Simulation summary

Formula & Case & Method & Remark & NQCC C_Q for Ga-71 [MHz] \\
\hline
InGaZnO$_{4}$ (amorphous) & Ga atom (bonded to 5 O; 3.69 Å from the defect) at an O vacancy (charge 0; the missing O was bonded to 1 In, 2 Ga and 1 Zn; nearest metals In at 1.6 Å, Zn at 2.0 Å, Ga at 2.3 Å, Ga at 2.5 Å and Ga at 2.8 Å) & LAK on r2SCAN geometries & such values missed their lab check; a learned potential made the glass & -14.8 \\